DFT results

## orthorhombic Rh<sub>2</sub>ZnGa [Pmma, no. 51]
r2SCAN meta-GGA results
mean net atomic charge of Rh from Bader analysis: -0.58 e
mean net atomic charge of Zn from Bader analysis: 0.48 e
mean net atomic charge of Ga from Bader analysis: 0.68 e

## NaZn2GaCl6 [C2/c]
r2SCAN+rVV10 results
shortest Zn–Cl distance: 2.22 Å
shortest Na–Cl distance: 2.72 Å
shortest Ga–Cl distance: 2.82 Å

## CsMn2SbCl8 [R32]
r2SCAN+U+rVV10 shifted to the HSE06 gap results
threshold energy for direct absorption of 1 per micrometer: 3.83 eV
calculated absorption threshold measured from the band-gap energy: 0.10 eV
threshold energy for direct absorption of 10 per micrometer: 3.83 eV
absorption coefficient at 589 nm from direct transitions: 0.00 per μm
limiting efficiency of a 0.5-micrometre-thick solar cell based on the direct absorption spectrum: 0.2 %

## monoclinic Ti<sub>6</sub>FeNi<sub>5</sub> [P2/m, no. 10]
r2SCAN meta-GGA results
magnetization: 0.12 T
P(E<sub>F</sub>): 26 %

## triclinic CoH<sub>10</sub>As<sub>4</sub>O<sub>16</sub> [P-1, no. 2]
r2SCAN+U+rVV10 results
largest sphere-integrated spin magnetisation: 2.62 μB

## hexagonal BaPd<sub>2</sub>In [P6<sub>3</sub>/mmc, no. 194]
r2SCAN meta-GGA results
Ba 5p PDOS per atom integrated over occupied states: 6.0
Ba 5p-band center vs. E<sub>F</sub> (occupied states): -13.87 eV
Pd 4d PDOS per atom integrated over occupied states: 9.5
Pd 4d-band center vs. E<sub>F</sub> (occupied states): -2.79 eV
In 5s PDOS per atom integrated over occupied states: 1.4
In 5s-band center vs. E<sub>F</sub> (occupied states): -5.84 eV

## IrCuIn4 [I4/mcm]
r2SCAN meta-GGA results
imaginary part of the dielectric constant due to interband transitions at 3 eV: 17
imaginary part of the dielectric constant due to interband transitions at 5 eV: 7.4

## Ti2RhPdGa2 [P-6m2]
r2SCAN meta-GGA results
plasma energy ħω_p: 4.30 eV
rms Fermi velocity ⟨v_F²⟩^(1/2): 4.64 ×10⁵ m/s
product of electrical resistivity ρ and carrier mean free path λ: 12.8 ×10⁻¹⁶ Ω m²
ħω_p,min: 3.65 eV
ω<sub>p</sub>,max: 5.38 eV
ρλ product along the best axis: 8.35 ×10⁻¹⁶ Ω m²

## monoclinic Cs<sub>2</sub>Ce<sub>2</sub>ZrSe<sub>6</sub> [C2/m, no. 12]
r2SCAN+rVV10 results
net magnetic moment μ: 0.00 μB per atom

## triclinic C<sub>8</sub>H<sub>14</sub>N<sub>4</sub>O [P-1, no. 2]
r2SCAN+rVV10 results
effective mass of electrons: 5.90 m_0

## YIr2In7 [I4/mmm]
r2SCAN meta-GGA results
mean net atomic charge of Y from Bader analysis: 1.50 e
mean net atomic charge of Ir from Bader analysis: -1.37 e
mean net atomic charge of In from Bader analysis: 0.18 e

## triclinic CdGaF<sub>5</sub>·7H<sub>2</sub>O [P-1, no. 2]
r2SCAN+rVV10 results
average volume per atom: 8.8 Å3/atom